Compound, Space group, Theory, Result
Be2CdSe3, "Fdd2, orthorhombic", HSE06, calculated least direct gap 3.39 eV
Cs3B3Se10, P-1, HSE06, calculated least direct gap 2.88 eV; calculated band gap with spin-orbit coupling 2.73 eV
ordered Ta0.2Nb0.8C, "Immm, orthorhombic", "the Boltzmann equation for a metal (on r2SCAN's electron-phonon coupling, with PBEsol's spin-orbit correction)", "mean free path of electrons at 300 K in r2SCAN, with any correction for spin-orbit coupling 3.2 nm; phonon-limited resistivity at 300 K in r2SCAN, with any correction for spin-orbit coupling 24.38 μΩ cm; resistivity at 300 K of a square wire 8 nm wide in r2SCAN, with any correction for spin-orbit coupling 28.0 μΩ cm; Drude lifetime of the electrons at 300 K in r2SCAN, with any correction for spin-orbit coupling 3.7 fs; ratio of the highest to the lowest resistivity by direction 1.07; phonon-limited resistivity at 300 K along the best direction 23.45 μΩ cm"
Rh2Sn2Sr, "P4/nmm, tetragonal", r2SCAN+rVV10, net magnetic moment 0.0 μB/atom